Computed values

| formula | space group | functional | cell volume per atom [Å³ per atom] |
|---|---|---|---|
| Ta₄CN₃ | Cmmm | PBEsol | 11 |